Calculated properties

r²SCAN run on La2NiPt3Ge4 (P-4m2) finished: states at the Fermi level = 0.58 per eV per atom
r²SCAN run on Zn₄Au₃Ni₂ (#12) finished: states at the Fermi level = 0.32 per eV per atom
r²SCAN run on La3Pd2PtIn3 (P-62m) finished: states at the Fermi level = 0.90 per eV per atom
r2SCAN+U run on In₄MnCaO₈ (#160) finished: states at the Fermi level = 0.040 per eV per atom
r2SCAN+rVV10 run on SrHfAs2 (R3m) finished: states at the Fermi level = 0.13 per eV per atom
r2SCAN+rVV10 run on YbMg2Sb2 (P-3m1) finished: states at the Fermi level = 0.17 per eV per atom
r²SCAN run on NbTa₅ (#65) finished: states at the Fermi level = 1.28 per eV per atom
r²SCAN run on Al₁₃Au₉Ca₄ (#187) finished: states at the Fermi level = 0.34 per eV per atom
r2SCAN+rVV10 run on Bi₄MgBa₂Li₃ (#115) finished: states at the Fermi level = 0.081 per eV per atom
r²SCAN run on YAsSe (I4/mmm) finished: states at the Fermi level = 0.12 per eV per atom
r²SCAN run on PtRh₂Mg₃ (#65) finished: states at the Fermi level = 0.38 per eV per atom
r²SCAN run on ZnCo₂ZrHf (#44) finished: states at the Fermi level = 0.53 per eV per atom
r²SCAN run on MoHf (#74) finished: states at the Fermi level = 0.83 per eV per atom
r²SCAN run on Sr2PdAu4Ga3 (P-4m2) finished: states at the Fermi level = 0.39 per eV per atom
r²SCAN run on In₃O₃N (#46) finished: states at the Fermi level = 0.012 per eV per atom
r²SCAN run on Ba6MgZn (I4/mmm) finished: states at the Fermi level = 0.87 per eV per atom